Pnma platinum silicide (101) contact on F-43m boron phosphide (110); r2SCAN+rVV10 with HSE06 band edges (remark: this method failed a lab check: a barrier's change between two metals on one substrate); n-type Schottky barrier 1.13 eV; p-type Schottky barrier 0.82 eV
Hg0.5Zn0.5S0.4375Te0.5625/CdS0.1875Se0.8125 on CdS0.1875Se0.8125(110); HSE06 + spin-orbit coupling; conduction band offset Ec(CdS0.1875Se0.8125) − Ec(Hg0.5Zn0.5S0.4375Te0.5625) 0.100 eV; valence band offset Ev(Hg0.5Zn0.5S0.4375Te0.5625) − Ev(CdS0.1875Se0.8125) 0.648 eV; calculated bandgap of Hg0.5Zn0.5S0.4375Te0.5625 0.736 eV; calculated bandgap of CdS0.1875Se0.8125 1.485 eV